Simulation summary

LDA on r²SCAN geometries run on AlAs [F-43m], coherent twin boundary on (111), a rotation twin, under 3% compressive strain along the plane's normal, counting the work against that constant stress finished: −eΔφ across the fault, going toward the cation face (φ = electrostatic potential) = 0.034 eV
optB88-vdW//rev-vdW-DF2 run on conversion of MoO₂NCl* and H* to MoO₂N* and HCl* on the mixed Mo–N termination of β-Mo₂N(001) (remark: the same calculation in rev-vdW-DF2 missed its lab check; the program warned about an electronic state; only an estimate, as no saddle converged; the top lies below the separated reactants or products) finished: activation energy relative to the separately adsorbed reactants = 1.75 eV
r²SCAN with semicore states run on a-InGaZnO₄ (low density, 5.24 g/cc), O atom (bonded to 1 In, 1 Ga and 1 Zn at 1.80 to 2.10 Å), pristine, quenched model 3 (remark: such values missed their lab check; a learned potential made the glass) finished: C_Q (e²qQ/h) of ¹⁷O = 5.54 MHz
PBEsol on HSE06 geometries run on monoclinic hafnia, Co incorporated on the Hf sublattice (Co_Hf), charge 0, spin 5/2, about C1 symmetry, nucleus: O with 3 Hf at 2.13 to 2.25 Å and 1 Co at 2.14 Å, 2.14 Å from the atom with the most spin (remark: a lower, rearranged state exists) finished: ¹⁷O Fermi contact term = -8.50 MHz, electron–nuclear dipolar coupling constant T for ¹⁷O (A∥ = A_iso + 2T) = -2.86 MHz, nuclear quadrupole coupling constant of ¹⁷O = -1.62 MHz, integrated spin magnetization in the atom's Voronoi volume = 0.122 electrons